Computed values

Compound; System; Functional; Remark; Reaction energy for uptake of the ligand [eV]
ScF3(100) at its fivefold site; reaction Sc* + F* + SiI4(g) → ScI* + SiFI3(g) at a top Sc atom (originally bonded to 5 F), 1.62 nm² cell; r²SCAN+rVV10; not checked against measurements; -0.57
fluorinated anatase TiO2(101) at 10.3 F/nm²; reaction Ti* + F* + Al(CH3)3(g) → Ti(CH3)* + AlF(CH3)2(g) at a top Ti atom (originally bonded to 4 O and 2 F), periodic surface cell, 1.16 nm² in area; RPBE//r²SCAN+rVV10; "not checked against measurements; a state may be metastable"; 0.04
InF3 surface with (01-12) orientation; reaction In* + CO(g) → In(CO)* at a top In atom (originally bonded to 6 F), periodic surface cell, 1.17 nm² in area; RPBE//r²SCAN+rVV10; not checked against measurements; 0.07
amorphous AlF3; reaction Al* + F* + CH4(g) → Al(CH3)* + HF(g) at a top Al atom (originally bonded to 5 F), periodic surface cell, 1.39 nm² in area; r²SCAN+rVV10; "not checked against measurements; one site of one small amorphous model"; 1.95
a-HfO2 with 6.7 F/nm²; reaction HfH* + F* + H2(g) → HfH2* + HF(g) at a top Hf atom (originally bonded to 5 F and 1 O), periodic surface cell, 1.19 nm² in area; HSE06-D3(BJ)//r²SCAN+rVV10; "not checked against measurements; one patch of a glass that a learned potential made; the surface is metastable, as it has a lower form"; 1.84
NiCl2(10-14) with one added NiCl2 unit; reaction Ni(PMe3)* + PMe3(g) → Ni(PMe3)2* at the added Ni atom (originally bonded to 4 Cl), 1.44 nm² cell; r²SCAN+rVV10; "not checked against measurements; another spin state is close in energy"; -1.39
ZrF4(100) in the β phase; reaction Zr(CO)* + CO(g) → Zr(CO)2* at a top Zr atom (originally bonded to 6 F), periodic surface cell, 1.54 nm² in area; HSE06-D3(BJ)//r²SCAN+rVV10; not checked against measurements; -0.24
fluorinated monoclinic HfO2(-111), with 18.3 F per nm²; reaction Hf(HCOO)3* + F* + HCOOH(g) → Hf(HCOO)4* + HF(g) at a top Hf atom (originally bonded to already come out onto the surface, 6.3 Å from its site, and has 6 F), in a rebuilt form of the surface, 1.31 nm² cell; r²SCAN+rVV10; "not checked against measurements; the surface has many rebuilt forms, and lower ones may exist; the surface is metastable, as it has a lower form"; -0.26
fluorinated α-Al2O3(0001) with 10.2×10¹⁴ F/cm²; reaction AlBr* + F* + SiBr4(g) → AlBr2* + SiFBr3(g) at a top Al atom (originally bonded to 3 F and 3 O), rebuilt surface geometry, in-plane cell area 1.37 nm²; ωB97M-V//r²SCAN+rVV10; "not checked against measurements; the starting site has a lower form; the surface has many rebuilt forms, and lower ones may exist"; -0.24
HfF4(100) with one added HfF4 unit; reaction Hf* + NH3(g) → Hf(NH3)* at the added Hf atom (originally bonded to 6 F), 1.52 nm² cell; ωB97M-V//r²SCAN+rVV10; not checked against measurements; -1.67
(01-12)-oriented Cr2O3 with a clean surface; reaction Cr* + Hacac(g) → Cr(acac)* + H* (on O) at a top Cr atom (originally bonded to 5 O), periodic surface cell, 1.32 nm² in area; rev-vdW-DF2//r²SCAN+rVV10; not checked against measurements; -2.11
GaF3(01-12) (5-fold-coordinated site); reaction Ga* + F* + Hacac(g) → Ga(acac)* + HF(g) at a top Ga atom (originally bonded to 5 F), periodic surface cell, 2.01 nm² in area; ωB97M-V//r²SCAN+rVV10; not checked against measurements; -1.33
a-SiO2 with 4.1 F/nm²; reaction Si* + F* + CH4(g) → Si(CH3)* + HF(g) at a top Si atom (originally bonded to 3 O and 1 F), periodic surface cell, 1.45 nm² in area; r²SCAN+rVV10; "not checked against measurements; one patch of a glass that a learned potential made"; 1.48
Co(0001) with an adatom; reaction Co(PF3)* + PF3(g) → Co(PF3)2* at the added Co atom (originally bonded to 3 Co), periodic surface cell, 1.31 nm² in area; RPBE//r²SCAN+rVV10; "not checked against measurements; a state may be metastable"; -0.59
ZnF2(110) with one added ZnF2 unit; reaction ZnCl* + F* + SiCl4(g) → ZnCl2* + SiFCl3(g) at the added Zn atom (originally bonded to 5 F), periodic surface cell, 1.65 nm² in area; ωB97M-V//r²SCAN+rVV10; not checked against measurements; -0.86
fluorinated β-Ga2O3(010) with 11.6 F/nm²; reaction GaBr* + F* + HBr(g) → GaBr2* + HF(g) at a top Ga atom (originally bonded to 3 F and 2 O), periodic surface cell, 1.37 nm² in area; HSE06-D3(BJ)//r²SCAN+rVV10; "not checked against measurements; a state may be metastable; the surface is metastable, as it has a lower form"; -0.22
Mo(110) with an adatom; reaction Mo* + Hhfac(g) → Mo(hfac)* + 0.5 H2(g) at the added Mo atom (originally bonded to 4 Mo), periodic surface cell, 1.75 nm² in area; rev-vdW-DF2//r²SCAN+rVV10; "not checked against measurements; a state may be metastable"; -3.37
fluorinated wurtzite ZnO(10-10), with 11.9 F per nm²; reaction Zn(CH3)* + F* + Al(CH3)3(g) → Zn(CH3)2* + AlF(CH3)2(g) at a top Zn atom (originally bonded to 4 F and 1 O), 1.34 nm² cell; HSE06-D3(BJ)//r²SCAN+rVV10; "not checked against measurements; a state may be metastable; the surface is metastable, as it has a lower form"; -0.38
CaF2 surface with (111) orientation; reaction Ca* + F* + Hacac(g) → Ca(acac)* + HF(g) at a top Ca atom (originally bonded to 7 F), periodic surface cell, 1.52 nm² in area; ωB97M-V//r²SCAN+rVV10; not checked against measurements; 0.43
unfunctionalized hexagonal La2O3(0001); reaction La* + Hacac(g) → La(acac)* + H* (on O) at a top La atom (originally bonded to 6 O), periodic surface cell, 1.20 nm² in area; r²SCAN+rVV10; not checked against measurements; -1.94
fluorinated bixbyite In2O3(111), with 3.4 F per nm²; reaction In(Me2amd)* + F* + H(Me2amd)(g) → In(Me2amd)2* + HF(g) (Me2amd = N,N'-dimethylacetamidinate) at a top In atom (originally bonded to 3 O and 3 F), 1.78 nm² cell; rev-vdW-DF2//r²SCAN+rVV10; "not checked against measurements; a state may be metastable"; 0.66
ZrF4(-111) in the β phase; reaction Zr* + pyridine(g) → Zr(py)* (py = pyridine) at a top Zr atom (originally bonded to 6 F), periodic surface cell, 1.80 nm² in area; HSE06-D3(BJ)//r²SCAN+rVV10; "not checked against measurements; a state may be metastable"; -1.23
LaF3 surface with (0001) orientation; reaction La* + F* + SiI4(g) → LaI* + SiFI3(g) at a top La atom (originally bonded to 9 F), periodic surface cell, 1.33 nm² in area; RPBE//r²SCAN+rVV10; not checked against measurements; -0.30